{"compound": "Ga4BAs5", "space_group": "R3m, rhombohedral", "system": "+0.5% uniaxial strain along [11-20]", "method": "r2SCAN+D4", "average volume per atom [Å³/atom]": 20.8}